LaGeTaO6 (P312) / r²SCAN / theoretical VBM–CBM gap: 4.00 eV
B-type Sc2O3 (C2/m) / HSE / theoretical VBM–CBM gap: 5.26 eV; vs experiment: Sc2O3 (Ia-3): band gap 5.9 eV (single crystal)
Al$_3$SbP$_2$ (I$\bar{4}$m2, no. 119) / HSE / theoretical VBM–CBM gap: 1.60 eV
BiO(HCO$_3$) (C2/m, no. 12) / HSE / theoretical VBM–CBM gap: 4.51 eV
AgGaP2S6 (Pbca) / HSE / theoretical VBM–CBM gap: 3.33 eV
CsHf2N3 (P-3m1) / HSE / theoretical VBM–CBM gap: 2.05 eV
Cu2 La1 Nd1 O2 Se2 (Pmma, orthorhombic) / HSE (remark: 4f levels left out) / theoretical VBM–CBM gap: 2.56 eV
RbAgIn2O4 (P63/mmc) / r²SCAN / theoretical VBM–CBM gap: 1.31 eV
In2SiO5 (P-1) / HSE / theoretical VBM–CBM gap: 4.17 eV
calcium metatantalate (Pmc2$_1$, no. 26) / TASK / theoretical VBM–CBM gap: 4.11 eV; vs experiment: CaTa2O6 (phase not stated): band gap 4.0 eV
(NH4)8(ClO4)(IO4)7 (P1) / HSE06+D3 / theoretical VBM–CBM gap: 4.16 eV
RbBiSiO$_5$ (Pna2$_1$, no. 33) / r²SCAN / theoretical VBM–CBM gap: 1.70 eV
chalcopyrite MgSnP$_2$ / HSE / theoretical VBM–CBM gap: 2.15 eV
CsPdSe (P2$_1$/c, no. 14) / HSE / theoretical VBM–CBM gap: 0.83 eV
Cr$_3$B$_7$O$_{13}$Br (F$\bar{4}$3c, no. 219) / r2SCAN+U / theoretical VBM–CBM gap: 2.51 eV
Pb21RhV6O28(PO4)7 (R3) / HSE / theoretical VBM–CBM gap: 2.69 eV